At the PET-OMat-S (machine-learned potential) level, orthorhombic La2Co4MgZn in No. 38 (remark: without LO-TO splitting) shows a highest optical phonon frequency at Γ of 272 cm⁻¹.
According to MACE-MPA-0 (machine-learned potential), MnNi4 in I4/m (remark: without LO-TO splitting) has a highest optical phonon frequency at Γ of 218 cm⁻¹.
At the PET-OMat-S (machine-learned potential) level, RuIrCuZn in F-43m (remark: without LO-TO splitting) shows a highest optical phonon frequency at Γ of 196 cm⁻¹.
At the PET-OMat-S (machine-learned potential) level, orthorhombic Mg3Sb2O8 in No. 64 (remark: without LO-TO splitting) shows a highest optical phonon frequency at Γ of 765 cm⁻¹.